Compound & Symmetry & Case & Theory & Result \\
\hline
Zr4PdPt & P4/mmm & - & DFT-PBEsol & density of states within about 0.2 eV of the Fermi energy 0.582 states/eV per atom; Hill-averaged shear modulus GH 56.43 GPa; VRH Young's modulus 149.6 GPa; second-order elastic constant C11 226.3 GPa; second-order elastic constant C12 108.0 GPa; second-order elastic constant C13 114.5 GPa \\
D03 Mg3Y & - & - & DFT-PBEsol & density of states within about 0.2 eV of the Fermi energy 0.469 states/eV per atom; average Fermi velocity 6.215 10⁵ m/s; direction-averaged Drude plasma frequency 4.586 eV; direction-averaged ρλ 14.79 10⁻¹⁶ Ω m² \\
Zr3MoSi2 & Fmm2 & - & vdW-DF3-opt2 & density of states within about 0.2 eV of the Fermi energy 0.639 states/eV per atom \\
La2Ge2S & R-3m & - & DFT-HSE06 & density of states within about 0.2 eV of the Fermi energy 0.240 states/eV per atom \\
Hf2RuPd & Fm-3m & - & r²SCAN+SOC & density of states within about 0.2 eV of the Fermi energy 0.678 states/eV per atom; average Fermi velocity 5.013 10⁵ m/s \\
YPd5Sn & P4/mmm & - & r²SCAN+rVV10 & density of states within about 0.2 eV of the Fermi energy 0.172 states/eV per atom \\
SrMg2Sn2 & I4/mmm & +2.4% uniaxial strain along [110], other dimensions held & LAK & density of states within about 0.2 eV of the Fermi energy 0.285 states/eV per atom; strain energy per atom 2.791 meV atom⁻¹; uniaxial normal stress (compression negative) 1.341 GPa \\
Mn2FeGe & F-43m & - & r²SCAN+rVV10 & density of states within about 0.2 eV of the Fermi energy 0.547 states/eV per atom; average Fermi velocity 3.659 10⁵ m/s; spin polarization near the Fermi level 18.96 %; highest spin magnetic moment among all atomic sites 3.379 μB \\
Mg2CdPt3Zn2 & Immm & - & DFT-PBEsol & density of states within about 0.2 eV of the Fermi energy 0.265 states/eV per atom; Hill-averaged shear modulus GH 57.68 GPa; VRH Young's modulus 151.7 GPa; polycrystalline Poisson's ratio ν (Hill average) 0.315; longitudinal wave speed cL in a polycrystal 4.243 km/s; polycrystalline transverse sound velocity 2.204 km/s \\
FeRhAl2 & P4/mmm & - & DFT-r2SCAN & density of states within about 0.2 eV of the Fermi energy 0.609 states/eV per atom; average Fermi velocity 3.389 10⁵ m/s; spin polarization near the Fermi level -66.58 %; highest spin magnetic moment among all atomic sites 0.497 μB \\
SrPdSb & P6_3/mmc & - & HSE03+SOC & density of states within about 0.2 eV of the Fermi energy 0.702 states/eV per atom \\
Nb2CrMn & Fm-3m & +2% uniaxial strain parallel to [001] & SCAN+rVV10 & density of states within about 0.2 eV of the Fermi energy 0.826 states/eV per atom; average Fermi velocity 4.102 10⁵ m/s; strain energy per atom 5.876 meV atom⁻¹; uniaxial normal stress (compression negative) 6.777 GPa \\